First-principles data

We ran HSE06 ΔSCF on r²SCAN+rVV10 geometries on a surface Ga atom (bonded to 5 O; 4.4 Å below the adsorbate-free surface's top heavy atom) beside intact adsorbed MgCp2 on amorphous InGaZnO4 with 6.9 OH per nm² (coverage 0.86 per nm²) (remark: its lab check passed, but had no case like this; one small patch, and a learned potential made the glass; the surface is metastable, as it has a lower form; partly dissociated, with a bond stretched by over 18%; its calibration, in a metal, may not carry over; a bond of the surface opens) and found that its core-level Ga 2p3/2 binding energy (from the vacuum level of the adsorbate-free surface, calibrated to one measured line) is 1122.12 eV.